DFT results

## Ta₅W₃ (#155)
r2SCAN meta-GGA results
density of states within about 0.4 eV of the Fermi level: 0.905 states/eV per atom
energy of mixing from W and Ta in the Pm-3n structure: 11.20 meV/atom

## Ta₂Nb₂MoP₅ (#187), tantalum-site hafnium, 1 in 6
DFT (PBEsol) results
substitution energy: -0.38 eV

## BaFeAl₃ (#221), iron-site manganese, 1 in 7
r2SCAN+rVV10 results
density of states within about 0.4 eV of the Fermi level: 0.352 states/eV per atom

## Pt₄Pd₅Zn (#47)
PET-MAD-S 1.6 (machine-learned potential) results
bulk modulus: 186 GPa

## Cu₂MnGaSe₄ (#121), gallium-site silicon, 1 in 4
DFT (PBEsol) results
substitution energy: 0.47 eV

## ordered Ta₀.₅Nb₀.₅P₂ (#1)
r2SCAN meta-GGA results
volume: 16.0 Å³/atom

## Ir4Rh (R-3m), (10-11) surface, 9.3 Å film
DFT (PBEsol) results
density of states within about 0.2 eV of the Fermi level: 1.237 states/eV per atom

## hafnon (hafnium silicate), oxygen-site bromine, 1 in 24
TASK results
calculated widest gap near the Fermi level: 3.015 eV
calculated gap between filled and empty levels: 2.362 eV
experimental value: undoped HfSiO4 (amorphous): band gap 6.0 eV